Calculated properties

When NaVO₃ (sodium vanadium oxide) (#148) is calculated with r2SCAN, the ρ_calc is 3.58 g/cm3 and the E_coh per atom is 5.31 eV atom⁻¹. In experiments on NaVO3 (β, metamunirite, Pnma), the density is 2.92 g/cm³ (calculated from unit cell, X-ray).
We ran r2SCAN on Y₂B₇C (#26) and found that its bulk elastic modulus is 197 GPa.
When Er₂ZrS₅ (erbium zirconium sulfide) (#62) is calculated with r2SCAN, the ρ_calc is 6.09 g/cm3 and the energy relative to competing phases is 12 meV per atom.
When ThPbOSe₂ (#129) is calculated with HSE06, the computed band gap Eg is 1.3 eV.
We ran r2SCAN on intermetallic LaPt₂Al₃ (#12) and found that its net magnetic moment μ is 0.0 μB/atom.
When Ge2HS4Br (P1) is calculated with HSE06, the computed direct gap Eg^dir is 3.87 eV.
When intermetallic LiHfIrSn (#216) is calculated with r²SCAN with spin-orbit coupling, the VB-edge spin splitting Δv from r2SCAN is 70 meV, the Rashba parameter at the VBM (r2SCAN) is 0.37 eV Å, the r²SCAN spin-splitting energy ΔE at the CBM is 223 meV and the ΔE_valley (VBM, r2SCAN) is 0.000 meV.
When KCuMoS4 (P4/nbm) is calculated with HSE06, the computed direct gap Eg^dir is 2.06 eV.
When AgMnF₃ (silver manganese fluoride) (#12) is calculated with r²SCAN+U (remark: the magnetic order is undecided), the net magnetic moment μ is 1.0 μB/atom.
When HfPtGe (hafnium platinum germanide) (#62) is calculated with r2SCAN, the ΔEf is -1.0 eV atom⁻¹.
We ran r2SCAN on Ba₃MgO₄ (barium magnesium oxide) (#36) and found that its mean atomic volume is 20 Å^3/atom.
We ran HSE06 on PbNbBF₁₀ (#1) and found that its computed band gap Eg is 6.2 eV.
When ZrCo4Ge2 (P42/mnm) (double counting: fixed, kelvin: 600) is calculated with PBEsol+DMFT at 600 K with a fixed double counting, the minimum of the magnetic-ion character at the VBM and at the CBM (DMFT, 0 if gapless or if the gap is set by a wide band) is 0.0 % and the average long-lived magnetic moment of the Co atoms from DMFT is 0.4 μB.
When NiSr₂H₂O₂ (#139) is calculated with HSE06, the Eg^HSE06 is 3.00 eV.
When intermetallic Ru₂ReGa (#225) is calculated with r2SCAN, the largest atomic magnetic moment is 1.24 μB, the Js is 0.00 T and the lowest energy among non-FM spin configurations, referenced to FM is -90 meV per magnetic atom.
When ZrSiH (Cmcm) is calculated with PBE, the ΔEf is -0.5 eV atom⁻¹.
When YOs2Be2 (I4/mmm) (no spin) is calculated with r2SCAN, the ΔEf is -0.1 eV atom⁻¹.
When Na2HgF4 (Cmmm) is calculated with HSE06, the computed direct gap Eg^dir is 4.27 eV, the ρ_calc is 4.77 g/cm3 and the energy relative to competing phases is 51 meV per atom.
We ran r2SCAN on intermetallic Ta₂MnCo₃Ir₂ (#69) and found that its largest atomic magnetic moment is 3.20 μB, its Js is 0.59 T, its unsigned degree of spin polarisation at EF is 70 % and its lowest energy among non-FM spin configurations, referenced to FM is 20 meV per magnetic atom.
When AcRbGeSe₄ (#4) is calculated with r²SCAN+rVV10, the ΔEf is -1.4 eV atom⁻¹.
When intermetallic Th₄ZnAl₃ (#6) is calculated with r2SCAN, the ρ_calc is 8.46 g/cm3 and the E_coh per atom is 4.81 eV atom⁻¹.
When quartz-type BPO₄ is calculated with an optimally tuned hybrid, the computed band gap Eg is 11.5 eV.
When KTaF6 (R-3) is calculated with r2SCAN, the ΔEf is -3.5 eV atom⁻¹.
When KMgAs (P4/nmm) is calculated with r2SCAN, the net magnetic moment μ is 0.0 μB/atom.